Calculated properties

Compound, System, Theory, Remark, ε_vert(0→-1) − E_VBM(Al0.25Ga0.75N) [eV], Franck-Condon shift in the final state of the 0 → -1 charge transition [eV], ε_vert(-1→0) − E_VBM(Al0.25Ga0.75N) [eV], Franck-Condon shift in the final state of the -1 → 0 charge transition [eV], ΔQ between the relaxed geometries of charge states 0 and -1 [amu^½ Å]
Ga on Si's site near the interface of SiO2 on the polar faces of Al0.25Ga0.75N, "2.0 Å into the amorphous SiO2 from interface 2, the N face, (000-1), of Al0.25Ga0.75N against SiO2, at a site bonded to 1 N + 3 O", DFT-HSE06, one site in one model; this method missed its lab check; includes rebonding, 2.44, 1.23, 0.23, 0.99, 8.8